Task: estimate the r2SCAN+rVV10 result for Cu2CdI4 in I-42m.
Answer: density 5.53 g/cm^3, formation energy with respect to competing phases 29 meV/atom and cohesive energy E_c 2.59 eV atom⁻¹

Task: estimate the r2SCAN result for mercuric silicofluoride in R-3.
Answer: density 5.71 g/cm^3, formation energy with respect to competing phases -21 meV/atom and cohesive energy E_c 4.04 eV atom⁻¹

Task: estimate the r2SCAN result for CaAlSi in P63/mmc.
Answer: density 2.38 g/cm^3, formation energy with respect to competing phases -6 meV/atom, cohesive energy E_c 3.90 eV atom⁻¹ and electronic density of states at the Fermi level N(E_F) 0.43 per eV per atom

Q: What does r2SCAN give for Mg3Pd2Au in Cmmm?
A: The density is 8.19 g/cm^3, the formation energy with respect to competing phases is 5 meV/atom, the cohesive energy E_c is 3.47 eV atom⁻¹ and the electronic density of states at the Fermi level N(E_F) is 0.34 per eV per atom.